Computed values

With DFT-r2SCAN, we obtain for Pt2Rh3O7 in P3 a G-modulus of 82 GPa and a Young's modulus of 218 GPa.

Calculations on NbCr2AlC2 in P63/mmc with DFT-r2SCAN yield a G-modulus of 111 GPa and a Young's modulus of 275 GPa.

Calculations on Rb2TlBi2F10 in Pmmm with DFT-r2SCAN yield a G-modulus of 25 GPa and a Young's modulus of 66 GPa.

With DFT-r2SCAN, we obtain for MnSb2O6 in P-31m a G-modulus of 59 GPa and a Young's modulus of 155 GPa.

Calculations on Ti4ON4 in Cm with DFT-r2SCAN yield a G-modulus of 151 GPa and a Young's modulus of 374 GPa.

With DFT-r2SCAN, we obtain for CaRuSiO5 in C2/c a G-modulus of 41 GPa and a Young's modulus of 113 GPa.

Calculations on Be37Si5P26 in C222 with DFT-r2SCAN yield a G-modulus of 77 GPa and a Young's modulus of 182 GPa.

With DFT-r2SCAN, we obtain for CaIn2 in Fd-3m a G-modulus of 21 GPa and a Young's modulus of 55 GPa.

With DFT-r2SCAN, we obtain for Cu7O4(AsO4)2 in P-1 a G-modulus of 44 GPa and a Young's modulus of 118 GPa.

With r²SCAN+rVV10, we obtain for CaHgSn in Pnma a G-modulus of 20 GPa and a Young's modulus of 53 GPa.

With DFT-r2SCAN, we obtain for takedaite (Ca3(BO3)2) a G-modulus of 39 GPa and a Young's modulus of 102 GPa.

Calculations on Fe3RhAl4 in P4/mmm with DFT-r2SCAN yield a G-modulus of 91 GPa and a Young's modulus of 227 GPa.